Calculated properties

OsSmGe3 [#107] | PET-OMat-S (machine-learned potential) | Hill shear modulus: 39.18 GPa | E_Hill: 104.0 GPa | c11: 147.0 GPa | c12: 74.06 GPa | c13: 74.95 GPa | c33: 166.8 GPa
ZnRuTi2 [#123] | PET-OMAD-S (machine-learned potential) | Hill shear modulus: 73.40 GPa | E_Hill: 189.7 GPa | c11: 260.9 GPa | c12: 105.4 GPa | c13: 112.3 GPa | c33: 196.9 GPa
AlRuIrTa [#160] | MACE-MPA-0 (machine-learned potential) | Hill shear modulus: 54.92 GPa | E_Hill: 154.6 GPa | c11: 293.7 GPa | c12: 269.5 GPa | c44: 130.8 GPa | ω_max(Γ) of the simulation cell: 297.6 cm-1
AlIn5Sb5As [#156] | DFT (PBEsol) | Hill shear modulus: 21.92 GPa | E_Hill: 56.71 GPa | c11: 78.97 GPa | c12: 31.89 GPa | c13: 26.52 GPa | c33: 84.89 GPa
ZnHgMgTe3 [#25] | PET-OMat-S (machine-learned potential) | Hill shear modulus: 14.99 GPa | E_Hill: 39.53 GPa | νH: 0.318 | longitudinal acoustic velocity (polycrystalline average): 3.182 km s⁻¹ | isotropic aggregate VS: 1.643 km s⁻¹ | elastic Debye temperature θD: 169.8 K
SnBr2I2 [C2/c] | SevenNet-0+D3(BJ) (machine-learned potential) | Hill shear modulus: 3.93 GPa | E_Hill: 10.35 GPa | νH: 0.316
Cu8Ag [#139] | GFN1-xTB (tight binding) | Hill shear modulus: 20.72 GPa | E_Hill: 57.22 GPa | c11: 115.0 GPa | c12: 56.78 GPa | c13: 69.37 GPa | c33: 98.47 GPa
Al2InFe3 [#123] | DFT (r2SCAN) (remark: doubtful) | Hill shear modulus: 79.44 GPa | E_Hill: 197.4 GPa | c11: 246.9 GPa | c12: 75.40 GPa | c13: 79.49 GPa | c33: 193.8 GPa
Bi3SbSe3Te3 [#160] | PET-MAD-S 1.6+D3(BJ) (machine-learned potential) | Hill shear modulus: 17.78 GPa | E_Hill: 45.31 GPa | c11: 67.75 GPa | c12: 21.91 GPa | c13: 22.71 GPa | c33: 39.92 GPa
Na2RbCs3Sb2 [#156] | SG4 | Hill shear modulus: 7.68 GPa | E_Hill: 18.92 GPa | c11: 25.18 GPa | c12: 8.05 GPa | c13: 6.74 GPa
Bi2Li2RbK3 [#6] | MACE-MPA-0 (machine-learned potential) | Hill shear modulus: 6.60 GPa | E_Hill: 16.97 GPa | ω_max(Γ) of the simulation cell: 411.4 cm-1 | mixing enthalpy with respect to Cmcm Rb2LiBi and Cmcm K2LiBi: 2.476 meV/atom | νH: 0.286 | longitudinal acoustic velocity (polycrystalline average): 2.535 km s⁻¹
Ba2AuO2F [R-3m] | DFT (r2SCAN) | Hill shear modulus: 11.35 GPa | E_Hill: 31.49 GPa | c11: 84.88 GPa | c12: 57.16 GPa | c13: 42.07 GPa
TiHfN2S [#107] | PET-OMAD-S (machine-learned potential) | Hill shear modulus: 23.61 GPa | E_Hill: 66.82 GPa | c11: 161.4 GPa | c12: 116.6 GPa | c13: 101.8 GPa | c33: 225.4 GPa
Sr3AuN [Pm-3m] | PET-OMAD-S (machine-learned potential) | Hill shear modulus: 24.07 GPa | E_Hill: 60.94 GPa | c11: 88.42 GPa | c12: 20.88 GPa | c44: 19.14 GPa | νH: 0.266
Pt2K4SeS3 [#5] | DFT (PBEsol) | Hill shear modulus: 18.86 GPa | E_Hill: 48.31 GPa | ω_max(Γ) of the simulation cell: 336.4 cm-1 | mixing enthalpy with respect to Immm K2PtSe2 and Immm K2PtS2: 4.435 meV/atom | νH: 0.281 | longitudinal acoustic velocity (polycrystalline average): 3.545 km s⁻¹
Ta2MoNi [P4/mmm] | PET-OMat-S (machine-learned potential) | Hill shear modulus: 68.71 GPa | E_Hill: 185.6 GPa | c11: 322.0 GPa | c12: 170.8 GPa | c13: 142.1 GPa | c33: 314.5 GPa
BiSbSiO5 [#8] | DFT (PBEsol) | Hill shear modulus: 46.88 GPa | E_Hill: 115.6 GPa | ω_max(Γ) of the simulation cell: 1022 cm-1 | mixing enthalpy with respect to Cmc21 Bi2SiO5 and Cmc21 Sb2SiO5: 2.072 meV/atom | νH: 0.233 | longitudinal acoustic velocity (polycrystalline average): 4.491 km s⁻¹
AlInCaS4 [#63] | PET-MAD-S 1.6 (machine-learned potential) | Hill shear modulus: 19.33 GPa | E_Hill: 51.94 GPa | νH: 0.344 | longitudinal acoustic velocity (polycrystalline average): 5.164 km s⁻¹ | isotropic aggregate VS: 2.521 km s⁻¹ | elastic Debye temperature θD: 291.5 K
Ni3W [#139] | PET-OMat-S (machine-learned potential) | Hill shear modulus: 89.16 GPa | E_Hill: 238.1 GPa | c11: 309.9 GPa | c12: 225.5 GPa | c13: 193.1 GPa | c33: 327.7 GPa
Ag2TlNaTe2 [#164] | DFT (PBEsol) | Hill shear modulus: 14.50 GPa | E_Hill: 37.89 GPa | c11: 89.36 GPa | c12: 50.34 GPa | c13: 20.66 GPa
Hg3BeS2Te2 [#160] | PET-OMat-S (machine-learned potential) | Hill shear modulus: 15.10 GPa | E_Hill: 40.47 GPa | c11: 60.67 GPa | c12: 26.18 GPa | c13: 31.22 GPa | c33: 89.87 GPa
PdKCsGe2 [#187] | DFT (PBEsol) | Hill shear modulus: 7.88 GPa | E_Hill: 20.74 GPa | νH: 0.317
InSc4YN6 [#47] | PET-OMAD-S+D3(BJ) (machine-learned potential) | Hill shear modulus: 139.9 GPa | E_Hill: 340.4 GPa | νH: 0.217 | longitudinal acoustic velocity (polycrystalline average): 8.337 km s⁻¹ | isotropic aggregate VS: 5.014 km s⁻¹ | elastic Debye temperature θD: 728.8 K
NbMo [#227] | PET-OMAD-S (machine-learned potential) | Hill shear modulus: 59.66 GPa | E_Hill: 163.0 GPa | c11: 320.3 GPa | c12: 143.7 GPa | c44: 45.66 GPa | νH: 0.366